Simulation summary

compound, case, functional, remark, Arrhenius activation energy of desorption of the gaseous product (250 °C) [eV], log10 of the rate constant of desorption of the gaseous product in s⁻¹ (250 °C)
"model SiOCH: methylated a-SiO2, 2.8 Si-CH3 nm⁻², 1.4 OH nm⁻²", "reaction O-H* + Hf(OiPr)4 → O-Hf(OiPr)3* + iPrOH (Hf(OiPr)4 = tetraisopropoxohafnium), 1.45 nm² cell, gas at 10 Pa", transition-state theory on rev-vdW-DF2//r2SCAN+rVV10, not checked against measurements; one patch of a glass that a learned potential made; the slab may have a lower form, 0.74, 10.5